Calculated properties

When InCl [Fm-3m] is calculated with HSE, the theoretical band gap is 1.9 eV. When K2CuMnF6 [P4/mmm] is calculated with r²SCAN+U, the theoretical band gap is 0.0 eV. We ran an optimally tuned hybrid on lithium beryllium phosphate [I$\bar{4}$, no. 82] and found that its theoretical band gap is 10.8 eV. When intermetallic Ba$_{2}$CdPb [Fm$\bar{3}$m, no. 225] is calculated with HSE, the theoretical band gap is 0.0 eV.